We ran DFT-r2SCAN on a tin-on-gallium substitution (site 2 of 3) in InGa5Sb6 (No. 3) (1 in 10) (remark: doubtful) and found that its substitution energy is 0.9 eV.

We ran DFT-PBEsol on a tantalum-on-manganese substitution in MnSn2 (No. 140) (1 in 8) (remark: doubtful) and found that its substitution energy is 0.1 eV.

When an antimony-on-phosphorus substitution (site 2 of 3) in Y2RuNi3P4 (No. 115) (1 in 16) is calculated with DFT-HSE06, the substitution energy is 2.1 eV.

We ran DFT-HSE06 on a tin-on-bismuth substitution in Zr6FeBi2 (No. 157) (1 in 6) (remark: doubtful: a reported test of magnetic order or of stability may not show what is said of it) and found that its substitution energy is -0.5 eV.

We ran DFT-r2SCAN on a niobium-on-silicon substitution in Zr2Si (No. 140) (1 in 8) and found that its substitution energy is 3.6 eV.

When a zirconium-on-hafnium substitution (site 2 of 4) in Hf4S3Se4Te (No. 156) (1 in 12) is calculated with SevenNet-0 (machine-learned potential) (remark: doubtful: it includes the strain energy of another functional's geometry), the substitution energy is 0.2 eV.

We ran DFT-r2SCAN on a zinc-on-lithium substitution in LiInW2O8 (No. 15) (1 in 4) and found that its substitution energy is 2.6 eV.

When a scandium-on-gallium substitution (2-fold site) in FeGa3 (No. 136) (1 in 24) is calculated with MACE-MPA-0 (machine-learned potential), the substitution energy is -0.4 eV.

When a boron-on-carbon substitution in Ti4NbC4 (No. 87) (1 in 16) is calculated with DFT-r2SCAN, the substitution energy is 1.2 eV.

When a silver-on-gold substitution in Li2AuSn2 (No. 70) (1 in 6) is calculated with r2SCAN+SOC (remark: doubtful: it includes the strain energy of another functional's geometry), the substitution energy is 0.8 eV.

When a cobalt-on-tin substitution in cubic Nb3Sn (1 in 8) is calculated with DFT-PBEsol, the substitution energy is 1.1 eV.

When an aluminum-on-gallium substitution (site 2 of 3) in La2Zn3Ga4Sn (No. 21) (1 in 12) is calculated with DFT-r2SCAN, the substitution energy is 0.2 eV.

When a tantalum-on-zinc substitution in wurtzite ZnSe (1 in 24) is calculated with DFT-PBEsol (remark: doubtful: it includes the strain energy of another functional's geometry), the substitution energy is 3.6 eV.

We ran DFT-PBEsol on an arsenic-on-silicon substitution in SmCuSi (No. 194) (1 in 8) and found that its substitution energy is -1.2 eV.

When a zinc-on-indium substitution in In2SnTe (No. 122) (1 in 16) is calculated with PET-OMat-S (machine-learned potential), the substitution energy is 0.3 eV.

We ran DFT-HSE06 on As substituting for Se (next to 2 Cd and 4 Mg) in Mg2Cd4S3Se3 (P2/m) (1 in 6) (remark: doubtful: it includes the strain energy of another functional's geometry) and found that its substitution energy is 2.6 eV.

We ran DFT-PBEsol on a phosphorus-on-oxygen substitution in Mg3ZnO4 (No. 215) (1 in 16) and found that its substitution energy is 6.8 eV.

When Li substituting for Mg in MgNi2In (P4/mmm) (1 in 8) is calculated with BEEF-vdW, the substitution energy is 0.4 eV.

We ran TM on Ca substituting for Li in LiO8 (P-1) (1 in 4) (remark: doubtful: it includes the strain energy of another functional's geometry) and found that its substitution energy is -2.1 eV.

We ran r2SCAN+D3(BJ) on an antimony-on-silver substitution in Ag2HgSnSe4 (No. 31) (1 in 8) (remark: doubtful) and found that its substitution energy is 1.1 eV.

We ran MS-B86bl on an antimony-on-tellurium substitution (next to 3 Cd and 1 Hg) in MgCd2Hg4Te7 (No. 8) (1 in 21) (remark: doubtful: it includes the strain energy of another functional's geometry) and found that its substitution energy is 1.3 eV.

When Pd substituting for Ge in stannite Cu2CdGeSe4 (I-42m) (1 in 5) is calculated with DFT-HSE06 (remark: doubtful: it includes the strain energy of another functional's geometry), the substitution energy is 2.0 eV.

When Zn substituting for Ag (next to 9 Ag and 1 Sc) in ScAg5 (P4/mmm) (1 in 20) is calculated with DFT-HSE06 (remark: doubtful: it includes the strain energy of another functional's geometry), the substitution energy is -0.2 eV.

We ran r2SCAN+D3(BJ) on a scandium-on-hafnium substitution (4-fold site) in HfZrS3Te (No. 10) (1 in 4) and found that its substitution energy is -0.2 eV.